First-principles data

We ran r2SCAN+rVV10 on the (110) face of In2GeTe (space group I-42d) (In termination above GeTe) and found that its specific surface energy is 0.57 J m⁻². When P on the Ga site (P_Ga) in ordered Ga0.5Al0.5P (space group P-4m2) is calculated with r2SCAN with HSE06 band edges, the emission bandwidth at room temperature for electron capture by a center of charge +2 is 0.31 eV. When vanadium diffusing interstitially in InP (3+ charge state, unpaired electrons: 2) is calculated with RPA+ on HSE06's orbitals (remark: The program warned of excitonic_instability at the lowest form or on the highest hop, so an electronic state may not be the lowest), the ΔE_m for three-dimensional migration is 1.24 eV. We ran HSE on Cl on O's site next to Ti on Ga's site in β-Ga2O3 (space group C2/m) (remark: shallow levels aren't counted) and found that its max. stable charge state is 2 e and its min. stable charge state is 1 e.